{"formula": "amorphous InGaZnO4 of low density (4.75 g/cm³)", "case": "Zn atom (neighbours O at 1.93, 1.96, 2.08 and 2.14 Å; nearest metal In at 3.08 Å; 1.91 Å from the defect) at an O vacancy (charge +2; the missing O was bonded to 1 In, 1 Ga and 2 Zn; nearest metals Zn at 1.9 Å, Ga at 2.2 Å, In at 2.6 Å, Zn at 2.7 Å and Zn at 3.0 Å)", "xc": "HSE06 ΔSCF on r2SCAN geometries", "remark": "not checked against measurements; a learned potential made the glass; includes a lasting rearrangement of the glass; without the cell's charged background, about 0.2 eV higher per unit of positive charge", "zinc 2p core-level binding energy minus its mean value in the film without defects [eV]": 0.04}
{"formula": "non-crystalline Ga-Zn oxide of metal composition Ga:Zn = 1:5", "case": "Zn atom (with a share of the trapped electrons; neighbours O at 1.98, 2.07 and 2.09 Å; nearest metal Zn at 2.54 Å; 1.74 Å from the defect) at an O vacancy (charge 0; the missing O was bonded to 4 Zn; nearest metals Zn at 1.3 Å, Zn at 1.7 Å, Zn at 1.8 Å, Zn at 2.9 Å and Zn at 3.5 Å)", "xc": "r2SCAN ΔSCF", "remark": "not checked against measurements; a learned potential made the glass", "zinc 2p core-level binding energy minus its mean value in the film without defects [eV]": -0.12}
{"formula": "amorphous In-Ga-Zn oxide (In:Ga:Zn = 1:4:1)", "case": "Zn atom (with a share of the trapped electrons; neighbours O at 2.00, 2.00, 2.23 and 2.39 Å; nearest metal Ga at 2.33 Å; 2.39 Å from the defect) at interstitial H (charge -1; as a hydroxyl; nearest metals Zn at 2.4 Å, Ga at 2.5 Å, Zn at 2.6 Å, Ga at 2.6 Å and In at 3.1 Å)", "xc": "HSE06 ΔSCF on r2SCAN geometries", "remark": "not checked against measurements; a learned potential made the glass; metals trap two of the electrons, and in HSE06 such forms are almost never as stable as charge +1; includes a lasting rearrangement of the glass; without the cell's charged background, about 0.2 eV higher per unit of positive charge", "zinc 2p core-level binding energy minus its mean value in the film without defects [eV]": -0.15}
{"formula": "amorphous InGaZnO_x (In/Ga/Zn molar ratio 5/1/6)", "case": "Zn atom (neighbours O at 1.99, 2.01 and 2.12 Å; H at 1.87 Å; nearest metal Zn at 2.64 Å; 1.87 Å from the defect) at an O vacancy with one H 2.1 Å away (charge -1; as H on metal; the missing O was bonded to 2 In and 2 Zn; the metals nearest to the vacant site are In at 1.4 Å, Zn at 2.2 Å, Zn at 2.6 Å, Zn at 2.7 Å and In at 2.7 Å)", "xc": "LAK ΔSCF on r2SCAN geometries", "remark": "not checked against measurements; a learned potential made the glass; the structure isn't a minimum in HSE06; it may ionize in a larger cell; metals trap two of the electrons, and in HSE06 such forms are almost never as stable as charge +1; without the cell's charged background, about 0.2 eV higher per unit of positive charge", "zinc 2p core-level binding energy minus its mean value in the film without defects [eV]": 0.16}
{"formula": "amorphous In-Zn oxide (In:Zn = 1:1)", "case": "Zn atom (neighbours O at 1.87, 1.93 and 2.15 Å; H at 1.54 Å; nearest metal Zn at 2.83 Å; 1.54 Å from the defect) at an O vacancy with one H 3.6 Å away (charge -1; as H on metal; the missing O was bonded to 1 In and 3 Zn; the metals nearest to the vacant site are In at 2.0 Å, Zn at 2.1 Å, In at 2.4 Å, In at 2.6 Å and Zn at 3.1 Å)", "xc": "LAK ΔSCF on r2SCAN geometries", "remark": "not checked against measurements; a learned potential made the glass; it may ionize in a larger cell; metals trap two of the electrons, and in HSE06 such forms are almost never as stable as charge +1; without the cell's charged background, about 0.2 eV higher per unit of positive charge", "zinc 2p core-level binding energy minus its mean value in the film without defects [eV]": 0.10}
{"formula": "amorphous InGaZnO_x (In/Ga/Zn molar ratio 1/3/6)", "case": "Zn atom (neighbours O at 2.01, 2.02, 2.04 and 2.07 Å; H at 1.69 Å; nearest metal Ga at 2.76 Å; 1.69 Å from the defect) at interstitial H (charge -1; as H on metal; nearest metals Zn at 1.7 Å, Ga at 1.7 Å, Zn at 2.5 Å, Zn at 2.9 Å and Zn at 3.1 Å)", "xc": "HSE06 ΔSCF on r2SCAN geometries", "remark": "not checked against measurements; a learned potential made the glass; usually not the lowest form at this charge; without the cell's charged background, about 0.2 eV higher per unit of positive charge", "zinc 2p core-level binding energy minus its mean value in the film without defects [eV]": -0.31}
{"formula": "non-crystalline Ga-Zn oxide of metal composition Ga:Zn = 1:1", "case": "Zn atom (neighbours O at 1.87, 1.96, 1.99 and 1.99 Å; nearest metal Zn at 2.84 Å), defect-free, quenched sample 6", "xc": "r2SCAN ΔSCF", "remark": "not checked against measurements; a learned potential made the glass", "zinc 2p core-level binding energy minus its mean value in the film without defects [eV]": 0.17}
{"formula": "non-crystalline Ga-Zn oxide of metal composition Ga:Zn = 5:1", "case": "metal atom (of those within 4 Å) whose 1s level changes most at an O vacancy (charge +2)", "xc": "LAK ΔSCF on r2SCAN geometries", "remark": "not checked against measurements; a learned potential made the glass; without the cell's charged background, about 0.2 eV higher per unit of positive charge; most sites include a lasting rearrangement of the glass", "mean shift in Zn 2p core-electron binding energy (ΔCEBE) across 7 sites where the atom is zinc, measured from that element's average in the defect-free film [eV]": 0.42, "lowest Zn 2p chemical shift from the mean zinc binding energy in the defect-free film (7 sites where the atom is zinc) [eV]": -0.25, "ΔBE(Zn 2p) relative to the Zn mean in the defect-free film (max of 7 Zn sites) [eV]": 0.87}
{"formula": "non-crystalline In-Zn oxide of metal composition In:Zn = 1:2", "case": "Zn atom (neighbours O at 1.88, 1.99 and 2.00 Å; H at 1.68 Å; nearest metal Zn at 2.80 Å; 1.68 Å from the defect) at an O vacancy with two H 4.3 Å away (charge 0; as two H on metals; the missing O was bonded to 4 In; the metals nearest to the vacant site are In at 2.2 Å, In at 2.7 Å, In at 2.7 Å, In at 2.9 Å and Zn at 3.0 Å)", "xc": "r2SCAN ΔSCF", "remark": "not checked against measurements; a learned potential made the glass; includes a lasting rearrangement of the glass", "zinc 2p core-level binding energy minus its mean value in the film without defects [eV]": 0.00}
{"formula": "amorphous HfO2 on amorphous InGaZn4O7", "case": "Zn atom (bonded to 2 O at 1.95 to 1.97 Å and 1 Ga at 2.40 Å; 1.6 Å from the defect's centre; 0.6 Å into the amorphous InGaZn4O7 from the interface) at an O vacancy (charge 0; 2.0 Å into the amorphous InGaZn4O7 from the interface) in a stack", "xc": "HSE06 ΔSCF", "remark": "atoms' shifts narrowly missed their lab check; one small model of the interface; includes a wider rearrangement of the stack; atoms move off their sites", "Zn 2p core-level shift with respect to the mean binding energy in the interior of a-InGaZn4O7 without the defect [eV]": 0.10}
{"formula": "amorphous InGaZnO_x (In/Ga/Zn molar ratio 5/1/3)", "case": "Zn atom (neighbours O at 2.03, 2.06, 2.08 and 2.13 Å; H at 1.68 Å; nearest metal In at 2.88 Å; 1.68 Å from the defect) at interstitial H (charge -1; as H on metal; nearest metals Zn at 1.7 Å, In at 1.9 Å, In at 2.7 Å, In at 3.3 Å and Ga at 3.3 Å)", "xc": "LAK ΔSCF on r2SCAN geometries", "remark": "not checked against measurements; a learned potential made the glass; usually not the lowest form at this charge; without the cell's charged background, about 0.2 eV higher per unit of positive charge", "zinc 2p core-level binding energy minus its mean value in the film without defects [eV]": -0.05}
{"formula": "non-crystalline In-Zn oxide of metal composition In:Zn = 2:1", "case": "Zn atom (neighbours O at 1.88, 1.91, 2.03 and 2.17 Å; nearest metal In at 3.05 Å; 3.6 Å from the defect) at an O vacancy (charge +2; the missing O was bonded to 3 In; nearest metals In at 2.1 Å, In at 2.5 Å, In at 2.8 Å, Zn at 3.0 Å and Zn at 3.3 Å)", "xc": "HSE06 ΔSCF on r2SCAN geometries", "remark": "not checked against measurements; a learned potential made the glass; includes a lasting rearrangement of the glass; without the cell's charged background, about 0.2 eV higher per unit of positive charge", "zinc 2p core-level binding energy minus its mean value in the film without defects [eV]": 0.09}